Calculations on the reaction N-H* + HfCl4 → N-HfCl3* + HCl (first ligand exchange) on β-Si3N4 (10-10) surface with NH2 and NH densities of 4.5 and 4.5 nm⁻², respectively (surface supercell of 1.32 nm²) with r2SCAN+rVV10 yield a Hf-N bond length of the newly formed bond in the product of 2.02 angstrom.